Calculated properties

1. BaLuIO6 (P312): r2SCAN cell volume per atom 17 Å³ per atom
2. ScHfCo₁₀ (Pmmm, No. 47): r2SCAN cell volume per atom 13 Å³ per atom
3. C₁₀H₂₀O₇ (P1̄, No. 2): r2SCAN+rVV10 cell volume per atom 7 Å³ per atom
4. Sc₃Co (Cmcm, No. 63): r2SCAN cell volume per atom 21 Å³ per atom